crystal, space group, system, functional, a [angstrom], b lattice parameter [angstrom], unit cell dimension c [angstrom], crystal density [g cm⁻³], avg. NN distance rNN [angstrom], minimum first-shell coordination distance d_min of Si [angstrom]
monoclinic ordered Sn0.25Si0.75O2, C2, +2% (001) biaxial strain, PBE, 7.480, 7.449, 7.333, 2.690, 1.656, 1.622